With GAM, we obtain for Mo<sub>3</sub>TiS<sub>4</sub>Se<sub>4</sub> (P3m1) a N(E) within ~0.4 eV of E<sub>F</sub> of 0.151 states/eV per atom.